Crystal & Symmetry & Method & Result \\
\hline
Mg2InMoO6 & P1 & r²SCAN+U & gap slope with pressure -4.0 meV/GPa; theoretical gap slope with log volume 0.64 eV; theoretical least direct gap slope with log volume 0.87 eV; log moment slope with log volume 0.26; hydrostatic bulk modulus 162 GPa \\
C$_{12}$H$_{11}$CuIN$_{3}$O & #2 & r²SCAN+rVV10 & electron density of states mass 5.4 m_e; effective density of conduction states at 300 K 3.1e+20 per cm³; distance to the next conduction band 0.01 eV; hole density of states mass 22 m_e; effective density of valence states at 300 K 2.6e+21 per cm³; distance to the next valence band 0.02 eV \\